First-principles data

GGA-PBEsol gives a neutral Ti vacancy in TiCoPdGa (space group I-4m2) (32-atom cell, from the pure elements) a formation energy of 2.54 eV.

optB88-vdW gives neutral Va_Sn in HfSnS2Te2 (space group P-3m1, trigonal) (24-atom cell, from the pure elements) (remark: doubtful: it includes the strain energy of another functional's geometry) a formation energy of 3.38 eV.

r²SCAN predicts that neutral Si_Ga in Ca2Ir2GaSi (space group P4mm, tetragonal) (24-atom cell, from the pure elements) has a formation energy of -0.52 eV.

r²SCAN gives neutral Ru_Ba (9-fold site) in 6H-perovskite Ba3LaRu2O9 (30-atom cell, from the pure elements) a formation energy of 8.31 eV.

LDA gives neutral Va_Ge (site 6 of 7) in Ge11Si (space group R3, rhombohedral) (48-atom cell, Si-rich) (remark: doubtful: it includes the strain energy of another functional's geometry) a formation energy of 2.47 eV.

r²SCAN+SOC gives neutral Va_N in Ti3InN2 (space group P6_3/mmc, hexagonal) (48-atom cell, from the pure elements) (remark: doubtful: it includes the strain energy of another functional's geometry) a formation energy of 3.80 eV.

PET-OMAD-S (machine-learned potential) predicts that neutral Ir_i in HfIrGe (space group Pnma, orthorhombic) (24-atom cell, from the pure elements) has a formation energy of 4.35 eV.

r²SCAN gives neutral Va_Ca in Ca3NTe (space group Pm-3m, cubic) (40-atom cell, from the pure elements) a formation energy of -0.29 eV.

r²SCAN predicts that neutral Va_Mg in MgZr2N (space group R3m, rhombohedral) (28-atom cell, from the pure elements) has a formation energy of 2.34 eV.

GGA-PBEsol gives neutral Va_S in Cd4SSe3 (space group C2/m, monoclinic) (32-atom cell, from the pure elements) (remark: doubtful: it relaxed to a cell whose proportions differ from the given one's by over 8%) a formation energy of 1.65 eV.

GGA-PBEsol gives neutral Va_Cs in CsK2Cu3Sb2 (space group R-3m, rhombohedral) (32-atom cell, from the pure elements) (remark: doubtful) a formation energy of 1.73 eV.

HSE06+D3(BJ) gives a neutral Te-on-Sb antisite (site 2 of 4) in SnGeSb4Te8 (space group Pm) (28-atom cell, from the pure elements) (remark: doubtful: it includes the strain energy of another functional's geometry) a formation energy of 1.02 eV.